Calculated properties

Within SCAN, tetragonal La2 O6 Ru1 Ti1 in No. 123 (at 6 GPa) is found to have a density of states within about 0.2 eV of the Fermi energy of 0.249 states/eV per atom.
Within PBEsol, monoclinic P2 W1 in No. 12 (+1% biaxial strain in the (010) plane, other dimensions held) is found to have a density of states within about 0.2 eV of the Fermi energy of 0.283 states/eV per atom, a strain energy Es of 4.987 meV/atom and a half-trace of the in-plane stress tensor (compression negative) of 5.420 GPa.
Within PBE, a two-dimensional (2D) nanosheet of Mo1 Re1 S4 is found to have a density of states within about 0.2 eV of the Fermi energy of 0.493 states/eV per atom.
As measured, Fe1 La1 O3 (Pnma) has an ordered moment of 4.6 μB (for Fe). Within PBEsol, cubic Fe1 La1 O3 in No. 221 is found to have a density of states within about 0.2 eV of the Fermi energy of 0.466 states/eV per atom, a spin polarisation near the Fermi level of -62.14 %, a maximum spin magnetic moment on a single atom of 2.248 μ_B and an energy relative to the R-3c phase of 12.84 meV/atom.
Within r2SCAN, tetragonal Cu1 Ti1 in No. 129 (-4.5% biaxial strain in the (001) plane) is found to have a density of states within about 0.2 eV of the Fermi energy of 0.520 states/eV per atom and an average electron speed at the Fermi level of 4.586 10⁵ m/s.
Within LDA, rhombohedral B4 Ga1 N4 P1 in No. 160 is found to have a density of states within about 0.2 eV of the Fermi energy of 0.051 states/eV per atom.
hexagonal Ge1 Ni2 in No. 194 was studied in PBE, where its density of states within about 0.2 eV of the Fermi energy equals 0.635 states/eV per atom.
AgPbSi in P63/mmc was studied in PBEsol (remark: doubtful), where its density of states within about 0.2 eV of the Fermi energy equals 0.374 states/eV per atom.
A sheet of VNbS4 was studied in PBEsol, where its density of states within about 0.2 eV of the Fermi energy equals 0.865 states/eV per atom.
TaWC2 in R-3m (+3.6% uniaxial strain along [0001]) was studied in PBEsol, where its density of states within about 0.2 eV of the Fermi energy equals 0.387 states/eV per atom and its average electron speed at the Fermi level equals 7.539 10⁵ m/s.
Within PBEsol, a two-dimensional (2D) nanosheet of Se1 Te1 Ti1 is found to have a density of states within about 0.2 eV of the Fermi energy of 0.427 states/eV per atom.
trigonal La1 N3 Sc2 in No. 164 (on the lattice of YSc2N3) was studied in PBEsol (remark: doubtful), where its density of states within about 0.2 eV of the Fermi energy equals 0.075 states/eV per atom.
rhombohedral Bi1 Fe1 S3 in No. 160 (at 2 GPa) was studied in revPBE, where its density of states within about 0.2 eV of the Fermi energy equals 0.645 states/eV per atom, its spin polarisation near the Fermi level equals -51.14 % and its maximum spin magnetic moment on a single atom equals 2.346 μ_B.
Within PBEsol, ZrMoCN in R3m is found to have a density of states within about 0.2 eV of the Fermi energy of 0.387 states/eV per atom and an average electron speed at the Fermi level of 4.838 10⁵ m/s.
Within r2SCAN, orthorhombic Sn1 Te4 Zr1 in No. 65 is found to have a density of states within about 0.2 eV of the Fermi energy of 0.439 states/eV per atom.
tetragonal Pb1 S1 Se1 Zn1 in No. 123 was studied in LDA, where its density of states within about 0.2 eV of the Fermi energy equals 0.209 states/eV per atom and its average electron speed at the Fermi level equals 7.433 10⁵ m/s.